{"formula": "cubic BAs", "sg": "No. 216", "xc": "harmonic phonons in HSE06 (as a correction to r²SCAN's)", "average phonon frequency (HSE06) [cm⁻¹]": 450, "harmonic ZPVE at the HSE06 level [meV per atom]": 83.8, "lowest HSE06 phonon frequency among modes that double the primitive cell (negative if imaginary) [cm⁻¹]": 145, "phonon ω_max (HSE06) [cm⁻¹]": 752}